compound  case  theory  remark  result
amorphous phase of In-Ga-Zn-O with 5:1:3 cation stoichiometry  O atom (of a hydroxyl; neighbours Zn at 2.03 Å (which has 4 O), In at 2.36 Å (6 O), In at 2.39 Å (6 O); H at 0.969 Å; 0.97 Å from the defect) at interstitial H (charge +1; as a hydroxyl; nearest metals Zn at 2.4 Å, In at 2.7 Å, Ga at 2.8 Å, In at 2.8 Å and Zn at 3.0 Å), 1 eV broadening, energy scale calibrated to ZnO's measured peak  r2SCAN with a full core hole  not checked against measurements; a learned potential made the glass  cross section at the 1st of 2 maxima in the O K-edge NEXAFS spectrum 1.27 Mb; σ_abs at O K-edge peak 2 of 2 0.84 Mb
a-InGaZnO4 (cooling rate 270 K/ps)  O atom (neighbours Ga at 1.87 Å (which has 4 O), Zn at 1.98 Å (4 O), Zn at 2.07 Å (4 O), In at 2.20 Å (6 O)), defect-free, quenched sample 1, 1 eV broadening, energy scale calibrated to ZnO's measured peak  r2SCAN with half a core hole  not checked against measurements; a learned potential made the glass  absorption cross-section at the only O K-edge peak 1.34 Mb